DFT results

thermal ALD of NbSi2 on Si-terminated NbSi2(10-12) from Nb(CH3O)5, then Si3H8 (doses: 10 Pa for 2 s then 100 Pa for 10 s, with 5 s purges) was studied in a mean-field microkinetic model on rev-vdW-DF2 (worse than guessing on published processes) (remark: this model missed its lab check; growth from the precursor alone may be false; the model has no sink for the precursor's carbon, so any that stays limits growth; saturation is unsure, as dense layers rebuild the surface; no growth of NbSi2, with solid C favoured; that may be false, as this functional puts deposition too far uphill), where its net areal density of Nb atoms added per cycle at 200 °C equals 0.00 atoms/nm² and its net areal density of Si atoms added per cycle at 200 °C equals 0.00 atoms/nm².

Within RPBE on rescaled rev-vdW-DF2 geometries, oxygen interstitial in the subsurface region of Ru(101̄0) (energetically most favourable site up to 2.15 Å into the slab, at 1.4 O atoms per square nanometre) (remark: the same calculation in rev-vdW-DF2 missed its lab check on pure metals) is found to have an energy of absorption of oxygen with respect to gaseous H₂O minus H₂ (negative when exothermic) of 3.68 eV and an energy with respect to surface-adsorbed O of 3.75 eV.